DFT results

Within r2SCAN ΔSCF on r2SCAN+rVV10 geometries, a Cl atom (in Cl2In; bonded to In) of reacted InCl3 (split into Cl2In (on Co and Si) and Cl (on Co and Si)) on clean Si-Co-Si trilayer-terminated CoSi₂(111) (surface coverage 0.91 nm⁻²) (remark: not checked against measurements; other products may be lower) is found to have an initial-state part of the Cl 2p3/2 shift (relative to Cl bonded to In in gaseous InCl3, after adding the adsorbate-free surface's work function) of -0.28 eV.
gas-phase negative ion formation via e⁻ + GaCl₂(NC₄H₈) → GaCl(NC₄H₈) + Cl⁻ (ligand: pyrrolidino) was studied in B2GP-PLYP-D3(BJ)//ωB97X-D3(BJ) (remark: not checked against measurements), where its thermochemical threshold energy at 0 K equals 0.83 eV.
A Ga atom (with a share of the trapped electrons; neighbours O at 1.82, 1.83 and 1.91 Å; nearest metal Ga at 2.48 Å; 3.33 Å from the defect) at an O vacancy holding one H (charge -1; as H on metal; the missing O was bonded to 1 In, 1 Ga and 1 Zn; nearest metals Zn at 1.9 Å, In at 2.2 Å, Ga at 2.4 Å, Ga at 3.0 Å and Ga at 3.4 Å) in amorphous In-Ga-Zn-O (In:Ga:Zn = 2:1:1) was studied in LAK on r2SCAN geometries (remark: such values missed their lab check; a learned potential made the glass; metals trap two of the electrons, and in HSE06 such forms are almost never as stable as charge +1; includes a lasting rearrangement of the glass; the sign means little, as η is near 1), where its quadrupole coupling C_Q of ⁷¹Ga equals 15.3 MHz and its field-gradient asymmetry η equals 0.96.
Within r2SCAN+rVV10, CH on S's site in free-standing monolayer 1T-SnS2 (remark: one charge is never the lowest in HSE06 (negative U); such values missed their lab check) is found to have a transition level above valence band (+1/0) of 0.80 eV, a transition level below conduction band (+1/0) of 1.15 eV, a transition level relative to the vacuum level (+1/0) of -6.31 eV, a transition level above valence band (0/-1) of 0.76 eV, a transition level below conduction band (0/-1) of 1.19 eV and a transition level relative to the vacuum level (0/-1) of -6.35 eV.
Within r2SCAN+rVV10, the reaction O(surface) + 2 HF(g) → 2 F(surface) + H2O(g) on initially adsorbate-free anatase TiO₂(101) with 7.8 × 10¹⁴ O atoms/cm² replaced, 2 F for each O (periodic surface cell, 1.16 nm² in area) (remark: not checked against measurements; a rebuilt layer, which a real surface needn't reach) is found to have a mean reaction energy (from zero up to this coverage) of -1.30 eV and a mean reaction energy (from 5.2 per nm² up to this coverage) of -0.84 eV.
Within HSE06 ΔSCF on r2SCAN geometries, the H-F pair (Hᵢ–F_S) in 2H-MoS₂ (P6₃/mmc) (2H polytype, at the measured lattice, charge 0, atom: F with 2 Mo at 2.16 Å and 2 S at 2.68 Å, part of the defect) (remark: such values missed their lab check, which had only other elements) is found to have a core-level F 1s binding-energy shift (relative to F on S's site at charge -1) of 0.65 eV.
Within unimolecular rate theory on r2SCAN-D4//PBE0-D3(BJ), gaseous cyclo[CH(SiCl3)CHCHCHCH] (p = 10 Pa, p(N₂) = 100 Pa) (remark: the same calculation in ωB97M-V missed its lab check on main-group rates; faster routes may be missing) is found to have a log10 of an upper bound on the total one-step unimolecular decomposition rate in s⁻¹ (100 °C) of -19.9, a log10 of an upper bound on the total one-step unimolecular decomposition rate in s⁻¹ (200 °C) of -11.5, a log10 of an upper bound on the total one-step unimolecular decomposition rate in s⁻¹ (300 °C) of -6.0, a log10 of an upper bound on the total one-step unimolecular decomposition rate in s⁻¹ (400 °C) of -2.2 and a temperature at which an upper bound on the total one-step unimolecular decomposition rate reaches 0.01 s⁻¹ of 405 °C.
Within DFT (PBEsol), the Σ9 (221)[1-10] symmetric tilt grain boundary in bcc Mo (remark: the same calculation in r2SCAN missed its lab check) is found to have a grain boundary energy of 2.194 J/m².
Within LAK on r2SCAN geometries, an In atom (bonded to 5 O; 3.58 Å from the defect) at interstitial H (charge -1; as H on metal; nearest metals Zn at 1.7 Å, In at 1.8 Å, Ga at 2.8 Å, In at 3.2 Å and Zn at 3.2 Å) in amorphous In-Ga-Zn-O (In:Ga:Zn = 1:3:2) (remark: such values missed their lab check, which had only other elements; a learned potential made the glass; the structure isn't a minimum in HSE06; usually not the lowest form at this charge) is found to have a quadrupole coupling C_Q of ¹¹⁵In of 148 MHz.
Ru migration by the vacancy mechanism in WC (P-6m2) (on C's site, paired with a vacancy of C) was studied in optB86b-vdW on r2SCAN geometries (remark: not checked against measurements; the host rearranges differently round the pair and the lone vacancy), where its solute-vacancy binding energy (positive if they attract) equals 1.35 eV.
The reaction [C2H4S2]H* + Ru(EtCp)2 → [C2H4S2]Ru(EtCp)* + EtCpH (Ru(EtCp)2 = bis(ethylcyclopentadienyl)ruthenium) at a full inhibitor layer of 1,2-ethanedithiol (bound by ethanedithiol → C2H5S2* + ½ H2; 3.2 per nm²) on clean (0001) facet of Ru (1.57 nm² of surface per supercell) was studied in rev-vdW-DF2//r2SCAN+rVV10 (remark: not checked against measurements; other bonds change too), where its reaction energy (from the separated reactants to the separated products) equals -1.30 eV.
Within PBE0-D3(BJ)//ωB97X-D3(BJ), the gas-phase addition MoOCl4 + CH3OH → Mo(CH3O)(OH)Cl4 (remark: not checked against measurements) is found to have a reaction enthalpy at 298 K of 4.3 kJ/mol.
The reaction PH3(g) → PH2* + H* (dissociative adsorption) at the two atoms of one dimer (bare Si and bare Si) on clean Si(001)-(2×1) with one Ge atom in the nearest equivalent top-layer site not bonded to the reaction site (slab model with a 2.36 nm² lateral cell) was studied in r2SCAN+rVV10, where its zero-point correction to the transition-state energy (relative to the separated reactants) equals 0.00 eV and its zero-point correction to the reaction energy (from the separated reactants to the product) equals 0.06 eV.
Within transition-state theory on rev-vdW-DF2//r2SCAN+rVV10 (no better than guessing on published processes), the initial uptake of MoCl5 with no inhibitor on bare Mo(110) versus 4H-SiC(0001), with one OH on each top Si atom (p_precursor = 10 Pa) (remark: this method missed its lab check on sticking probabilities; first steps on ideal surfaces, not a film's selectivity; this approach missed its lab check on selectivity; uptake on Mo(110) may be too high; uptake on hydroxylated SiC may be too high) is found to have a log10 of the uptake rate on Mo(110) over that on hydroxylated SiC (250 °C) of 9.4, a log10 of the uptake rate on Mo(110) over that on hydroxylated SiC (400 °C) of 8.7 and a log10 of the uptake rate on Mo(110) over that on hydroxylated SiC (550 °C) of 8.2.
Within CCSD(T)//ωB97X-D3(BJ), gas-phase negative ion formation via e⁻ + MoFCl₃ → MoCl₃ + F⁻ (remark: not checked against measurements) is found to have a thermochemical threshold energy at 0 K of 1.24 eV.
a pair of neutral Cl and Sc atoms in vacuum (spin-polarized (unrestricted), lowest state found) was studied in scalar-relativistic r2SCAN, where its net number of unpaired spins (0.6 Å apart) equals 4, its net number of unpaired spins (0.8 Å apart) equals 4, its net number of unpaired spins (0.9 Å apart) equals 4, its net number of unpaired spins (1 Å apart) equals 4, its net number of unpaired spins (1.2 Å apart) equals 2 and its net number of unpaired spins (1.3 Å apart) equals 0.00.
Within LC-ωPBE-D3(BJ)/SMD//B3LYP-D4, the aqueous cleavage of the P-O bond of [PH(O)2-OCH2CH3]⁻ by acid hydrolysis with H3O⁺ (3 further explicit waters, etchant at 1 mol/L, direct path with no adduct) (remark: this method missed its lab check; the change with temperature is unreliable) is found to have a log10 of the Eyring rate per bond in s⁻¹ (80 °C, 1 mol/L of etchant) of -5.5 and a log10 of the Eyring rate per bond in s⁻¹ (160 °C, 1 mol/L of etchant) of -3.8.
The reaction SiH2* → SiH* + H* (decomposition of an adsorbed fragment; the group's H moves to a surface Si atom that is two bonds from its site) bridging the two atoms of one dimer (Si and Si) on otherwise clean Si(001)-2×1 under −1.5% in-plane strain (slab model with a 2.29 nm² lateral cell) was studied in rev-vdW-DF2//r2SCAN+rVV10 (remark: not checked against measurements; the path was followed in a higher electronic state), where its reaction energy equals 0.19 eV.
Within r2SCAN on r2SCAN+rVV10 geometries, a surface Ti atom (bonded to 5 N, and to Cl of the adsorbate; 0.1 Å above the adsorbate-free surface's top heavy atom) beside adsorbed atomic Cl on clean TiN(100) (surface coverage 0.86 nm⁻²) is found to have a Bader charge of Ti (ground state) of 1.93 e and a Bader charge of Ti (with the core hole, counting its charge) of 1.56 e.
gaseous RhOCl2 (name: dichlorooxorhodium) was studied in PBE0-D3(BJ)//ωB97X-D3(BJ), where its electronic energy of the quartet relative to the doublet equals 0.55 eV.
Within r2SCAN+rVV10, the etch step (*O)3SiCl + Cl2(g) → (*O)2SiCl2 + *OCl (Cl2 breaking the Si-O back bond) on a-SiO₂ (4.1 OH/nm²) (initial d(Si-O) = 1.61, 1.63, 1.64 Å and d(Si-Cl) = 2.01 Å at the reacting Si, 1.64 Å bond broken, cell area 1.45 nm²) (remark: one patch of a glass that a learned potential made; one site of one small amorphous model; the surface is metastable, as it has a lower form; charges from the smooth valence density) is found to have a total Bader charge of the atoms that came from the gas (with the products adsorbed) of -0.50 e.
Within HISS, F on O's site in amorphous InGaZnO4 (at an O site originally bonded to Ga at 1.82 Å, Zn at 2.01 Å, In at 2.11 Å, Fermi level at the conduction band minimum, against ½F2 and ½O2) (remark: a learned potential made the glass; not checked against measurements; one site in one model) is found to have a formation energy (charge +1) of -0.34 eV.
Within CCSD(T)//ωB97X-D3(BJ), the removal of one oxygen atom from an isolated MoOClI molecule to leave MoClI (remark: not checked against measurements; some of this molecule's thresholds have a large triples correction) is found to have a bond dissociation energy at 0 K of 6.76 eV.
C₂H₆(a) → 2 CH₃(a) over the Co/Si-terminated CoSi(100) facet was studied in RPBE//rev-vdW-DF2 (remark: the reactant is unbound in this method, so this means little), where its activation barrier from the adsorbed reactant equals 2.42 eV.